[DFT-PBE] zinc-blende Si0.5Sn0.5: shear modulus (Hill average) = 37.41 GPa, Young's modulus (Hill average) = 91.82 GPa, elastic constant C11 = 92.27 GPa, elastic constant C12 = 37.97 GPa, elastic constant C44 = 46.38 GPa
[PBE+D3(BJ)] ordered ReS1.5Te0.5 (space group Imm2), keeping the W2S3Te lattice: density of states within about 0.4 eV of the Fermi level = 0.588 states/eV per atom
[DFT (LDA)] ordered InTe0.5Se0.25S0.25 (space group P3m1) (remark: doubtful: it includes the strain energy of another functional's geometry): formation energy = -0.40 eV/atom
[DFT-PBE] SbGa3N2AsP (space group Cm): density = 5.314 g/cm³, mean distance to the nearest neighbour = 2.135 Å, lattice constant a = 11.53 Å, lattice constant b = 3.897 Å, lattice constant c = 6.583 Å, β of the conventional cell = 100.8 °
[HSE06+D3(BJ)] hexagonal germanium oxide: calculated smallest direct gap = 5.369 eV [lab value: band gap = 6.6 eV (hexagonal, quartz type)]
[PBE0@PBE] spinel magnesium gallium oxide (space group Fd-3m), (001) biaxial strain, ε = +3%: calculated band gap = 5.73 eV
[DFT-PBE] stannite copper manganese tin sulfide, +0.75% uniaxial deformation along [100]: calculated band gap = 0.00 eV [lab value: unstrained Cu2MnSnS4 (stannite, I-42m): band gap = 1.59 eV (direct)]
[DFT-PBE] Cu2NiSn (space group Pm), -0.5% uniaxial strain along [100]: calculated band gap = 0.00 eV
[DFT-PBE] TiNbN2 (space group P4/mmm): volume = 10.2 Å³/atom
[PET-OMAD-S (machine-learned potential)] copper(II) telluride, nanosheet, strained +1.5% along both in-plane axes (remark: without LO-TO splitting): highest zone-center phonon = 197 cm-1
[DFT-PBE] MnRh2Ge (space group Fm-3m), keeping the MnCo2Ge lattice: magnetic moment = 1.11 μB/atom [lab value: unstrained MnRh2Ge (L2_1 Heusler, Fm-3m): saturation moment per atom = 1.16 μB]
[DFT (LDA)] cubic perovskite cesium lead trifluoride: hole mass (harmonic mean over directions) = 0.323 m_e
[B3LYP] HfTiO4 (space group P-421m), -0.5% uniaxial strain along [100]: calculated smallest direct gap = 4.199 eV
[SevenNet-l3i5 (machine-learned potential)] ordered PtGe0.25Si0.75 (space group R3m): volume = 15.4 Å³/atom
[DFT-PBEsol] ordered Ba0.5Ca0.5NbO3 (space group Fm-3m): formation energy = -2.89 eV/atom
[MACE-MPA-0 (machine-learned potential)] ordered AgTa0.5Nb0.5O3 (space group R3): bulk modulus = 123 GPa